{"compound": "ZrSiC2", "space_group": "R3m, No. 160", "method": "PBE", "density [g/cm³]": 4.426, "mean distance to the nearest neighbour [Å]": 1.982, "lattice constant a [Å]": 3.313, "mean distance from the Zr site to its 4 nearest neighbours [Å]": 2.158}
{"compound": "Co3Pt3Fe2", "space_group": "P4mm, No. 99", "method": "PBEsol", "density [g/cm³]": 14.47, "mean distance to the nearest neighbour [Å]": 2.514, "lattice constant a [Å]": 3.736, "lattice constant c [Å]": 7.183, "mean distance from the Co site to its 12 nearest neighbours [Å]": 2.553}